Calculated properties

With DFT-LDA, we obtain for the (110) L21 TiCo$_2$Al surface (t$_{film}$ = 6.1 Å) a calculated VBM–CBM gap of 0.00 eV.